Al$_{2}$O$_{3}$ (amorphous, 7.2 surface F per nm²), surface O atom (bonded to Al, and to W of the adsorbate; level with the adsorbate-free surface's top heavy atom) beside intact adsorbed WF6, at a coverage of 0.90/nm² | r2SCAN ΔSCF on r2SCAN+rVV10 geometries (remark: its lab check passed, but had no case like this; one small patch, and a learned potential made the glass; the surface is metastable, as it has a lower form; a bond of the surface opens; less sure, as electrons probably drifted into a level that the hole pulls down) | O 1s binding energy (referenced to the vacuum level of the adsorbate-free surface, calibrated to one measured line) 539.01 eV | ΔBE(O 1s) vs. the substrate peak 1.29 eV | final-state component of the O 1s CLS (referenced to the substrate line) -0.34 eV
bare Rh(111), O atom (bonded to H and C, and to Rh of the surface; donating an H bond to O) of intact adsorbed acetylacetone (enol), coverage 1.01 per nm² | RPBE ΔSCF on r2SCAN+rVV10 geometries (remark: its lab check passed, but had no case like this) | oxygen 1s electron binding energy below the Fermi level after calibration against a single experimental peak 532.18 eV
(101) face of alpha-cristobalite SiO$_{2}$ carrying 4.9 hydroxyls per square nanometre as single silanols, surface O atom (bonded to H and Si, and to Hf of the adsorbate; donating an H bond to O; 0.1 Å below the adsorbate-free surface's top heavy atom) beside intact adsorbed HfBr4, at a coverage of 0.61/nm² | HSE06 ΔSCF on r2SCAN+rVV10 geometries (remark: its lab check passed, but had no case like this) | O 1s binding energy (referenced to the vacuum level of the adsorbate-free surface, calibrated to one measured line) 539.36 eV | ΔBE(O 1s) vs. the substrate peak 1.41 eV
HfO$_{2}$($\bar{1}$11) (monoclinic, hydroxylated, 2.3 terminal OH nm⁻² + 2.3 bridging OH nm⁻²), surface O atom (bonded to Hf, and to Si of the adsorbate; 0.1 Å above the adsorbate-free surface's top heavy atom) beside reacted Si(nPr)Cl3 (split into C3H7Cl2Si (on Hf and O) and Cl (on Hf)), at a coverage of 0.76/nm² | r2SCAN ΔSCF on r2SCAN+rVV10 geometries (remark: its lab check passed, but had no case like this; other products may be lower) | O 1s binding energy (referenced to the vacuum level of the adsorbate-free surface, calibrated to one measured line) 535.90 eV | ΔBE(O 1s) vs. the substrate peak 0.70 eV | initial-state contribution to the O 1s core-level shift relative to the substrate peak 0.00 eV | final-state component of the O 1s CLS (referenced to the substrate line) 0.70 eV
TiN(111), with a full layer of O in the places of the next N, and H on one O in three, surface O atom (bonded to 3 Ti, and to Hf of the adsorbate; 0.1 Å above the adsorbate-free surface's top heavy atom) beside intact adsorbed HfCl4, coverage 1.08 per nm² | PBEsol ΔSCF on r2SCAN+rVV10 geometries (remark: its lab check passed, but had no case like this; an idealized termination) | oxygen 1s electron binding energy below the Fermi level after calibration against a single experimental peak 531.46 eV
amorphous InGaZnO$_{4}$ surface at a coverage of 6.9 OH per nm², O atom (bonded to O, and to Ga of the surface) of intact adsorbed O3, at a coverage of 0.86/nm² | PBEsol ΔSCF on r2SCAN+rVV10 geometries (remark: its lab check passed, but had no case like this; one small patch, and a learned potential made the glass; the surface is metastable, as it has a lower form; a bond of the surface opens) | O 1s binding energy (referenced to the vacuum level of the adsorbate-free surface, calibrated to one measured line) 536.57 eV | ΔBE(O 1s) vs. the substrate peak 1.92 eV